Calculated properties

Formula; Case; Functional; Shortest Nb-Nb distance within the cluster [Å]; Shortest distance to a surface Cu atom [Å]; Net Bader charge on the cluster [e]; Net Hirshfeld spin moment on the cluster [μB]; Adhesion energy against the free cluster frozen in this shape (positive if bound) [eV]
niobium cluster containing 4 atoms, supported on copper(111); lowest-energy 3D or upright configuration; r2SCAN+rVV10; 2.52; 2.51; 1.33; 0.0; 7.76